DFT results

At the r2SCAN+U with HSE06's shift level, a-Al-B-La-O-N (cation ratio Al:B:La = 58:25:17, N/(N+O) = 0.38) (remark: a learned potential made the glass) shows a computed Tauc gap of 4.327 eV and a refractive index at 633 nm of 1.903.
At the r2SCAN with HSE06's shift level, a-As–Sb–Se (10 at.% As, 21 at.% Sb and 69 at.% Se) shows a computed Tauc gap of 1.425 eV and a refractive index at 1550 nm of 2.937.
At the r2SCAN with HSE06's shift level, a-Sb–Te (36 at.% Sb and 64 at.% Te) (remark: a learned potential made the glass; this method failed a lab check: Tauc gap, between like materials) shows a computed Tauc gap of 0.734 eV.
At the r2SCAN+U with HSE06's shift level, amorphous Al88La12 oxide (remark: a learned potential made the glass) shows a computed Tauc gap of 5.827 eV and a refractive index at 633 nm of 1.722.
According to r2SCAN with HSE06's shift, a-Ga–Te (18 at.% Ga and 82 at.% Te) has a computed Tauc gap of 0.845 eV and a refractive index at 1550 nm of 3.898.
At the r2SCAN with HSE06's shift level, amorphous Sb27Se73 shows a computed Tauc gap of 1.442 eV and a refractive index at 1550 nm of 2.980.
At the r2SCAN with HSE06's shift level, a-Ge–Sb–Te (12 at.% Ge, 48 at.% Sb and 40 at.% Te) (remark: a learned potential made the glass; this method failed a lab check: Tauc gap, between like materials) shows a computed Tauc gap of 0.428 eV.
At the r2SCAN with HSE06's shift level, a-Ga–S (19 at.% Ga and 81 at.% S) shows a computed Tauc gap of 2.432 eV.
According to r2SCAN+U with HSE06's shift, a-Si0.51La0.34B0.15Ox (remark: a learned potential made the glass) has a computed Tauc gap of 6.339 eV and a refractive index at 633 nm of 1.732.
At the r2SCAN with HSE06's shift level, a-Sb–Te–Se (59 at.% Sb, 10 at.% Te and 31 at.% Se) (remark: a learned potential made the glass; this method failed a lab check: Tauc gap, between like materials) shows a computed Tauc gap of 0.560 eV.
According to r2SCAN+U with HSE06's shift, a-Al0.33Ge0.28Si0.26La0.13Ox (remark: a learned potential made the glass) has a computed Tauc gap of 5.406 eV and a refractive index at 633 nm of 1.692.
According to r2SCAN with HSE06's shift, a-Sb–Te (54 at.% Sb and 46 at.% Te) (remark: a learned potential made the glass; this method failed a lab check: Tauc gap, between like materials) has a computed Tauc gap of 0.503 eV.